| Formula | Case | Functional | Remark | Result |
|---|---|---|---|---|
| non-crystalline Ga-Zn oxide of metal composition Ga:Zn = 1:2 | O atom (bonded to 1 Ga and 3 Zn; 3.84 Å from the defect) at interstitial H (charge -1; as a hydroxyl; nearest metals Zn at 2.4 Å, Zn at 2.5 Å, Ga at 2.6 Å, Zn at 2.7 Å and Ga at 3.2 Å) | HSE06 on r2SCAN geometries | such values missed their lab check; a learned potential made the glass; the structure isn't a minimum in HSE06; metals trap two of the electrons, and in HSE06 such forms are almost never as stable as charge +1; includes a lasting rearrangement of the glass | ¹⁷O quadrupole coupling constant (C_Q) -2.45 MHz |
| a-In–Ga–Zn–O with cation ratio In:Ga:Zn = 3:1:2 | Zn atom (neighbours O at 1.96, 1.96 and 1.97 Å; H at 1.62 Å; nearest metal Ga at 2.91 Å; 1.62 Å from the defect) at an O vacancy holding two H (charge 0; as two H on metals; the missing O was bonded to 1 In and 2 Zn; nearest metals Zn at 2.0 Å, In at 2.0 Å, Zn at 2.3 Å, In at 3.2 Å and Ga at 3.5 Å) | r2SCAN ΔSCF | not checked against measurements; a learned potential made the glass | Zn 2p core-level binding energy shift relative to the Zn average in the defect-free film -0.03 eV |
| adsorbed SiH3CH3 splitting into adsorbed CH3 and SiH3 on Ni/Si-terminated NiSi(111) predosed with 0.6 iPr-dad per nm² | 1.54 nm² cell, iPr-dad: 1,4-diisopropyl-1,4-diazabutadiene | RPBE//rev-vdW-DF2 | an adsorbed state may be short-lived; a lower path, on which other bonds change too, may exist; the reactant is unbound in this method, so this means little | transition-state energy relative to the adsorbed reactant 1.94 eV |
| acidic Sn–N hydrolysis of SnF3-NHSn(OH)3 (oxidized Sn nitride surface cluster) with H3O⁺(aq) | with 3 extra water molecules treated explicitly, 1 mol L⁻¹ etchant, via hydrolysis | ωB97M-V/SMD//B3LYP-D4 | this method missed its lab check; the metal has fewer neighbors than in many solids, so may react far more easily than its film; the metal may hold too few waters; ωB97M-V's barriers on metals are below measured ones; forms with a further bridge, which can be much lower, were left out | overall free-energy barrier ΔG‡ (25 °C, largest climb from the reactants or any earlier minimum) 89.5 kJ mol⁻¹; log10 of the Eyring rate constant per bond (s⁻¹) at 25 °C and 1 M etchant -2.9 |